Computed values

* glassy InGaZnO4, O atom (bonded to 3 Ga; 2.70 Å from the defect) at an O vacancy (charge +2; the missing O was bonded to 2 In and 1 Zn; nearest metals In at 2.2 Å, Ga at 2.4 Å, Zn at 2.7 Å, Ga at 3.0 Å and In at 3.0 Å): LAK on r2SCAN geometries (remark: such values missed their lab check; a learned potential made the glass) C_Q (e²qQ/h) of ¹⁷O 4.73 MHz